| crystal | system | theory | remark | result |
|---|---|---|---|---|
| N dopant at the O site of amorphous In-Ga-O with cation ratio In:Ga = 1:2 | mean over 3 sites with 3 Ga around the replaced O | hybrid DFT (HSE06) | a learned potential made the glass; not checked against measurements, and a related check on crystals missed; the RPA puts such levels lower in energy | (1+/1−) CTL below the CBM 1.01 eV |
| O at an interstitial site in amorphous In-Ga-Zn oxide (In:Ga:Zn = 2:1:2 at. ratio) | site relaxing to a peroxide at q = 0, with O–Ga = 1.98 Å and O–In = 2.24 Å on one O, O–Zn = 1.95 and 1.99 Å on the other | HSE06 (relaxed in HSE06) | a learned potential made the glass; not checked against measurements, and a related check on crystals missed; the RPA puts such levels lower in energy; one site in one model | (0/2−) CTL below the CBM 0.87 eV |